DFT results

When ordered Ta₀.₅Nb₀.₅SCl [#156] is calculated with vdW-DF-cx, the formation energy per atom is -1.32 eV atom⁻¹.

We ran r2SCAN on arsenopyrite-type RuSbTe and found that its formation energy per atom is -0.36 eV atom⁻¹.